First-principles data

C13H9N3O in Cc
functional: HSE06 hybrid DFT
computed energy band gap: 2.3 eV

tetragonal Ce4O10U in I4/m
functional: r2SCAN+U
computed energy band gap: 0.0 eV

monoclinic AsAuOSe in P21
functional: HSE06 hybrid DFT
computed energy band gap: 2.5 eV

monoclinic FeGeNi in P21/m
functional: HSE06 hybrid DFT
computed energy band gap: 0.0 eV